Computed values

Within r2SCAN meta-GGA, the (101) surface of Ca1 Hf2 N5 Sc2 (C2/m, no. 12) is found to have a work function of 1.98 eV.
Within r2SCAN meta-GGA, the (10-11) surface of Ga2 Zr1 (P63/mmc, no. 194) is found to have a work function of 4.14 eV.
Within r2SCAN+rVV10, the (221) surface of Cu2 Pt1 Zn1 (P4/mmm, no. 123) is found to have a work function of 4.82 eV.
The (02-21) surface of Cu1 Mg2 Zn3 (R-3m, no. 166) was studied in r2SCAN meta-GGA, where its work function equals 4.17 eV.
The (101) surface of As2 Co1 Fe1 Ta1 Ti1 (P21/m, no. 11) was studied in r2SCAN meta-GGA, where its work function equals 4.15 eV.
Within r2SCAN meta-GGA, the (011) surface of Fe1 Ge2 Mn3 (Ibam, no. 72) is found to have a work function of 4.46 eV.
The (110) surface of Fe1 Mn1 Si1 Ta1 (F-43m, no. 216) (spin polarization neglected) was studied in r2SCAN meta-GGA, where its work function equals 4.54 eV.
Within r2SCAN meta-GGA, the (130) surface of Ag1 Ni4 O8 (I4/m, no. 87) is found to have a work function of 6.91 eV.